Crystal, Symmetry, Case, Theory, Remark, Result, experiment
Sn2SrCaZr4O12, #139, -, LDA, -, hole mass (harmonic mean over directions) 1.158 m_e, -
GeSiS4, #82, -, PBEsol, doubtful, hole mass (harmonic mean over directions) 1.103 m_e, -
SiGe3O8, #71, -3% biaxial strain in the (001) plane, LDA, -, "hole mass (harmonic mean over directions) 1.230 m_e; energy relative to the unstrained cell 44.39 meV/atom; mean in-plane stress, positive in tension -27.79 GPa", -
Y3Si6N11, P4bm, -0.75% biaxial strain in the (110) plane, GFN1-xTB (tight binding), doubtful, hole mass (harmonic mean over directions) 4.358 m_e, -
HfZrS4, #59, -, PBE, -, hole mass (harmonic mean over directions) 0.392 m_e, -
NaLiAg2In4S8, #5, +1.5% biaxial strain in the (001) plane, r2SCAN, -, "hole mass (harmonic mean over directions) 0.671 m_e; energy relative to the unstrained cell 2.334 meV/atom; mean in-plane stress, positive in tension 1.014 GPa", -
β-Y2Si2O7, C2/m, -1.5% biaxial strain in the (001) plane, PBEsol, -, "hole mass (harmonic mean over directions) 2.696 m_e; energy relative to the unstrained cell 3.896 meV/atom; mean in-plane stress, positive in tension -3.174 GPa", -
ScGa3Al4N8, Cm, -, LDA, -, hole mass (harmonic mean over directions) 1.357 m_e, -
Sc2PbZrO6, #155, -, PBEsol, -, hole mass (harmonic mean over directions) 2.958 m_e, -
LuScTa2O8, #8, -1% uniaxial strain along [100], r2SCAN, -, "hole mass (harmonic mean over directions) 6.577 m_e; energy relative to the unstrained cell 0.982 meV/atom; uniaxial stress, positive in tension -1.983 GPa", -
W3MoSe6Te2, #25, -, PBE+D3(BJ), -, hole mass (harmonic mean over directions) 0.994 m_e, -
InAl5As6, #156, +2.4% shear strain between [1-100] and [11-20], AM05, -, hole mass (harmonic mean over directions) 0.247 m_e; energy relative to the unstrained cell 1.790 meV/atom; shear stress 0.990 GPa, -
AlBN2, #25, at 3 GPa, r2SCAN, -, hole mass (harmonic mean over directions) 1.266 m_e, -
ScGaN2, #10, on the lattice of ScInN2, PBEsol, -, hole mass (harmonic mean over directions) 0.657 m_e, -
Al2GeSiO7, Cm, -, r2SCAN, doubtful, hole mass (harmonic mean over directions) 1.915 m_e, -
HfTi2SiO8, Pmmm, at 7.5 GPa, LAK, -, hole mass (harmonic mean over directions) 2.231 m_e, -
Al5P4As, #44, -2% uniaxial strain along [100], WC, -, "hole mass (harmonic mean over directions) 0.420 m_e; energy relative to the unstrained cell 3.229 meV/atom; uniaxial stress, positive in tension -2.470 GPa", -
akimotoite (magnesium metasilicate), -, -3% biaxial strain in the (0001) plane, PBE, doubtful, hole mass (harmonic mean over directions) 2.726 m_e, -
4H-SiC, P63mc, "+1.6% biaxial strain in the (11-20) plane, other dimensions held", PBEsol, -, "hole mass (harmonic mean over directions) 0.664 m_e; energy relative to the unstrained cell 8.469 meV/atom; mean in-plane stress, positive in tension 8.738 GPa", "unstrained SiC (4H, P63mc): hole mass 1 m_e (density-of-states)"
AlGa3O6, #8, -, r2SCAN+D3(BJ), -, hole mass (harmonic mean over directions) 3.394 m_e, -
CuAu-ordered Ga2AsP, P-4m2, -3% biaxial strain in the (001) plane, PBE+D3(BJ), -, "hole mass (harmonic mean over directions) 0.146 m_e; energy relative to the unstrained cell 17.25 meV/atom; mean in-plane stress, positive in tension -4.218 GPa", -
Pb2TiSnO6, P4/mmm, -, PBEsol+U, -, hole mass (harmonic mean over directions) 0.476 m_e, -
Sc2NBr3, #72, at 3 GPa, WC, -, hole mass (harmonic mean over directions) 0.535 m_e, -
CSi9, I-4, -, PBE, -, hole mass (harmonic mean over directions) 0.329 m_e; shear modulus (Hill average) 73.45 GPa; Young's modulus (Hill average) 178.2 GPa; elastic constant C11 187.1 GPa; elastic constant C12 54.05 GPa, -